{"formula": "unsupported (111) nanosheet comprising 5 cationic layers of orthorhombic Pca21-HfO2", "case": "c as polar axis, positive polar surface functionalized with OH⁻ and negative one with H⁺, areal density 1 per 45 Å² each", "xc": "r²SCAN+rVV10", "remark": "not checked against measurements; sensitive to the arrangement of H; the k-mesh can miss a band edge", "electron affinity E_vac − EC (bulk EC, surface with positive bound polarization charge) [eV]": 2.03, "χ (bulk CBM, P⁻ surface) [eV]": 1.55}
{"formula": "RuH(PF2)2(PF3)2* → RuH(PF2)2(PF3)* + PF3* on Ru(0001)", "xc": "harmonic transition-state theory on optB88-vdW//rev-vdW-DF2", "remark": "the same calculation in rev-vdW-DF2 missed its lab check on barriers; a bond is so stretched that an adsorbate may be little more than its pieces; the barrier may be far too high, as the path may not begin at the reactant's lowest pose; the path may not begin at the reactant's pose", "log10 of the rate constant of the forward reaction in s⁻¹ at 200 °C": 7.4, "log10 of the rate constant of the forward reaction in s⁻¹ at 300 °C": 8.2, "log10 of the rate constant of the forward reaction in s⁻¹ at 400 °C": 8.8}
{"formula": "gas-phase reaction SnCl2(NMe2)2 → SnCl2(NMe2) + NMe2", "xc": "PBE0-D3(BJ)", "initial-state Sn-N bond length for the ligand that is lost [angstrom]": 1.998, "Wiberg-Mayer bond order to the leaving group (total)": 0.83, "relaxed force constant of the bond that breaks [N/m]": 279, "sum of Bader atomic charges over the leaving ligand in the reactant [e]": -0.47, "vertical electronic dissociation energy (unrelaxed fragments) [kJ mol⁻¹]": 258}
{"formula": "Si0.5Ge0.5(100) with coadsorbed OH (on every dimer Si) and H (on every dimer Ge) in an alternating-side pattern along the row", "case": "etch step (*Ge)(*GeH)(*Si)Si(OH) + HF(g) → (*Ge)(*GeH)SiF(OH) + *SiH (HF breaking the Si-Si back bond), scission of the 2.36 Å bond at the Si center initially coordinated by one O (1.66 Å), one Si (2.36 Å) and two Ge (2.40, 2.47 Å), 1.22 nm² cell", "xc": "transition-state theory on HSE06-D3(BJ)//r²SCAN+rVV10", "remark": "r2SCAN+rVV10 missed its lab check on barriers; one random arrangement of the alloy", "log10 of the rate of passage through the TS in s⁻¹ per free site from the gas-phase reactant at 1 Torr and 250 °C": -9.0, "log10 of the rate of passage through the TS in s⁻¹ per free site from the gas-phase reactant at 1 Torr and 600 °C": -4.3, "log₁₀[k(25 °C)/s⁻¹] for reaction from the adsorbed complex": -17.8, "log₁₀[k(250 °C)/s⁻¹] for reaction from the adsorbed complex": -4.7, "log₁₀[k(600 °C)/s⁻¹] for reaction from the adsorbed complex": 2.3}
{"formula": "a shorted capacitor of tetragonal (P4mm) BaTiO3 (001) between SrO-ended SrRuO3(001) electrodes", "case": "21 cation planes thick, ending in TiO2, cubic perovskite SrRuO3 strained to fit the film, abrupt single-domain model, planes counted from the interface that the polarization points away from", "xc": "r²SCAN+rVV10", "remark": "not checked against measurements", "LDOS at EF (cation plane 1) [per eV per cation]": 0.041, "LDOS at EF (cation plane 2) [per eV per cation]": 0.0016, "LDOS at EF (cation plane 3) [per eV per cation]": 0.0014, "LDOS at EF (cation plane 4) [per eV per cation]": 3.5e-05, "LDOS at EF (cation plane 5) [per eV per cation]": 6.2e-05, "LDOS at EF (cation plane 6) [per eV per cation]": 1.2e-06}
{"formula": "InGaZnO4 (amorphous)", "case": "reaction Ga-O + H2 → Ga-H + H-O of one molecule with one Ga-O bond, at one 2.11 Å bond picked as typical, with the attacked Ga bonded to 5 O, and the leaving O to 1 Zn, 2 In and 1 Ga at angles of 98°, 110° and 139° to the bond, at the transition state", "xc": "r²SCAN+rVV10", "remark": "a learned potential made the glass; other bonds change too; reducing the cations instead may be far more favourable", "imaginary vibrational frequency with the remaining glass atoms frozen [1/cm]": 142, "r(Ga_attacked–O_leaving) [angstrom]": 3.02, "Ga–H distance (attacked atom to the molecule's attacking atom) [angstrom]": 1.94, "attacking hydrogen–transferred hydrogen separation [angstrom]": 0.76, "distance between the leaving-group oxygen and the transferring hydrogen [angstrom]": 1.81}
{"formula": "a-InGaZnO (In:Ga:Zn = 3:1:2)", "case": "O atom (bonded to 3 In and 1 Zn; 2.99 Å from the defect) at an O vacancy holding one H (charge -1; as H on metal; the missing O was bonded to 2 In, 1 Ga and 1 Zn; nearest metals Ga at 1.9 Å, Zn at 1.9 Å, In at 2.1 Å, In at 2.3 Å and In at 3.7 Å)", "xc": "HSE06 on r²SCAN geometries", "remark": "such values missed their lab check; a learned potential made the glass; metals trap two of the electrons, and in HSE06 such forms are almost never as stable as charge +1", "¹⁷O NMR quadrupolar coupling parameter C_Q [MHz]": 2.10}
{"formula": "interstitial H in amorphous In-Ga-Zn oxide (In:Ga:Zn = 1:4:1)", "case": "174-atom sample no. 8", "xc": "HSE06 + transition-state theory with r²SCAN prefactors", "remark": "a learned potential made the glass; the activation energy is too high, to judge by measurements", "Ea of defect diffusion in charge state +1, 100–400 °C [eV]": 1.48, "log10 of the diffusion prefactor in cm²/s (charge +1, 100 to 400 °C)": -0.2}
{"formula": "(CH3)3CNH on Mo(110)", "xc": "RPBE//rev-vdW-DF2", "remark": "the same calculation in rev-vdW-DF2 missed its lab check", "formation energy relative to CH4(g), NH3(g) and H2(g) [eV]": 2.97}
{"formula": "Ge dangling bond with two Ge and one Si back-bond near the SiO2/Si0.25Ge0.75(001) interface, the Si0.25Ge0.75 relaxed", "case": "0.5 Å into the Si0.25Ge0.75 from interface 2, total charge +1, reaction: Ge-H + H in a bond of the channel → bare Ge + H2", "xc": "HISS", "remark": "one path at one site in one model; the reactants have a lower arrangement; the same calculation in HSE06 missed its lab check", "forward reaction barrier [eV]": 1.09, "total-energy change from initial to final state [eV]": 0.30}
{"formula": "otherwise clean GaAs(001)-β2(2×4) surface", "case": "reaction H2(g) + CH3* → H* + CH4(g) (exchange with a surface group; the molecule's H atom bonds to the surface group's C atom, and the rest of the molecule stays on the surface) at a surface Ga atom at the trench's edge, H on an adjacent As, 2.55 nm² surface cell", "xc": "ωB97M-V//r²SCAN+rVV10", "remark": "not checked against measurements", "energy of adsorption before reaction, with negative values for bound states [eV]": -0.12, "overall reaction energy, from separated reactants to separated products [eV]": -0.28, "reaction energy from separated reactants to adsorbed products, before desorption [eV]": -0.54, "desorption energy of the gaseous product [eV]": 0.26}
{"formula": "aluminum nitride", "sg": "P63mc, #186", "case": "ordered alloy with Ga on 1 of 4 Al sites, wurtzite, charge-neutral Al3GaN4 supercell, space group P3m1, Ga occupying entire (0001) planes", "xc": "RPBE", "lattice constant a_avg expressed for the parent unit cell [angstrom]": 3.169, "average lattice parameter c referred to the host unit cell [angstrom]": 5.112}
{"formula": "TiN(111) with a complete O monolayer at the would-be N positions and 1/3 ML of H bound to O", "case": "surface Ti atom (bonded to 3 O, and to 2 F and N of the adsorbate; 0.9 Å above the adsorbate-free surface's top heavy atom) beside reacted NF3 (split into F2N (on Ti) and F (on Ti)), at a coverage of 1.08/nm²", "xc": "r²SCAN+rVV10", "remark": "an idealized termination; other products may be lower", "min. Ti-O bond distance [angstrom]": 1.83, "maximum Ti–O bond length [angstrom]": 2.16, "d_min(Ti_surf–F_ads) [angstrom]": 1.81, "distance from Ti to its farthest bonded F neighbour in the adsorbate [angstrom]": 2.20, "titanium–nitrogen bond distance to the adsorbate [angstrom]": 2.12}
{"formula": "aqueous conversion of [Ca(NO3)(H2O)6]⁺ (distorted dodecahedral, singlet, ligand bound by 2 O) to [Ca(NO3)(H2O)5]⁺ (pentagonal bipyramidal, singlet, ligand bound by 2 O)", "case": "balanced by liquid water; ligand, in any protonation state: nitrate", "xc": "r²SCAN-D4/SMD//B3LYP-D4 with no outer waters", "remark": "not checked against measurements", "standard free energy change ΔG° at 25 °C [kJ mol⁻¹]": -0.4}
{"formula": "magnesia", "case": "H_i, [defect] = 1×10²⁰ cm⁻³, q = -1, ignoring scattering from mobile carriers", "xc": "r²SCAN + T-matrix and Boltzmann transport", "remark": "this method missed its lab check on dopants that give free carriers; the defect's scattering is probably a little low", "loss of lattice thermal conductivity (LTC) at room temperature [%]": 25, "300 K thermal resistivity rise due to defects [m K/kW]": 6.1}
{"formula": "clean Cu(111) surface", "case": "reaction [Cl]* + Ru(EtCp)2 → EtCp* + [Cl]Ru(EtCp) (Ru(EtCp)2 = bis(ethylcyclopentadienyl)ruthenium) at a full inhibitor layer of trichloro(propyl)silane (bound by Si(nPr)Cl3 → SiC3H7Cl2* + Cl*; 2.0 per nm²), simulation cell cross-section 1.48 nm²", "xc": "r²SCAN+rVV10", "remark": "not checked against measurements", "energy of the separated products relative to the separated reactants [eV]": 2.79}
{"formula": "the reaction Al(N(CH3)2)2(acac)* → Al(N(CH3)2)(acac)* + N(CH3)2* on Al-terminated θ-CuAl2(001)", "case": "acac: acetylacetonate", "xc": "optB88-vdW//rev-vdW-DF2", "remark": "this method puts whole depositions too far uphill", "reaction energy with each species adsorbed separately [eV]": -0.02}
{"formula": "pseudomorphic Re on Hf(0001)", "case": "2 monolayers", "xc": "r²SCAN+rVV10", "remark": "the slab's magnetism may be an artefact", "work function Φ [eV]": 4.57, "closest film–substrate contact to Hf, first film layer [angstrom]": 2.94, "abs(ms) per atom in the topmost layer, Hirshfeld partitioning [Bohr magnetons]": 0.00, "top-layer d-band center, εd − EF [eV]": -1.02}
{"formula": "short-circuited Mo(110)/Hf0.5Zr0.5O2(001)/Mo(110) capacitor with a polar Pca2_1 film", "case": "8 cation planes thick, ordered alloy, bcc Mo strained to fit the film, abrupt single-domain model, polarization counted from cubic fluorite, polarized from bottom to top, with one O vacancy between cation planes 3 and 4 from the bottom, on a site that is threefold in the bulk, one per 79 Å², neutral cell", "xc": "PBEsol on r²SCAN+rVV10 geometries", "remark": "not checked against measurements; the defect is spread over several sites; includes a change in the film far from the defect", "uncorrected vacancy formation energy referenced to O2 at 0 K [eV]": 5.79}
{"formula": "gas-phase dissociation InMe2(dmp)⁻ (rearranged) → InMe2⁻ + dmp", "case": "dmp: 3-dimethylaminopropyl", "xc": "ωB97M-V//ωB97X-D3(BJ)", "remark": "not checked against measurements; the ion is at best metastable; a dipole-bound anion wouldn't show in this basis", "dissociation energy at 0 K [eV]": 1.64}
{"formula": "wurtzite GaN with Mg on 8.33% of the cation sites and Zr on 8.33% of the cation sites", "case": "stress-free, one quasi-random Ga40Mg4Zr4N48 cell", "xc": "HSE06", "remark": "not checked against measurements", "a [angstrom]": 3.239, "unit-cell edge c [angstrom]": 5.195}
{"formula": "amorphous Si2N2O with 1.7 NH2, 3.4 OH and 3.4 NH per nm²", "case": "reaction O-[C3H9Si]* + MoCl5 → O-MoCl4* + [C3H9Si]Cl at a full inhibitor layer of (dimethylamino)trimethylsilane (bound by SiMe3(NMe2) + H* → SiC3H9* + C2H7N; 2.5 per nm²), less one molecule per cell,, 1.18 nm² cell", "xc": "r²SCAN+rVV10", "remark": "not checked against measurements; its edge-sharing tetrahedra may be unusually reactive; one patch of a glass that a learned potential made; the slab has a lower form", "transition-state energy referenced to the reactants at infinite separation [eV]": 1.49, "activation barrier from the adsorbed state [eV]": 2.22, "energy of the separated products relative to the separated reactants [eV]": 0.10}
{"formula": "amorphous In-Ga oxide (In:Ga = 3:1)", "case": "O atom (bonded to 3 In at 2.10 to 2.22 Å), defect-free, quenched sample 2", "xc": "HSE06 on r²SCAN geometries", "remark": "such values missed their lab check; a learned potential made the glass", "¹⁷O NMR quadrupolar coupling parameter C_Q [MHz]": 4.84}
{"formula": "polar orthorhombic ZrO2 (space group 29) with cation-site Sr at 3.12% and compensating O vacancies on 1.56% of the O sublattice", "case": "stress-free, one Zr31SrO63 SQS, monodomain, 1 = long axis, 3 = polarization direction with fluorite as the nonpolar reference", "xc": "r²SCAN+rVV10", "clamped-ion piezoelectric stress constant e33 [C/m2]": 0.61, "internal-relaxation part of the piezoelectric stress coefficient e33 [C/m2]": -2.21, "C33 at fixed internal atomic coordinates [GPa]": 411}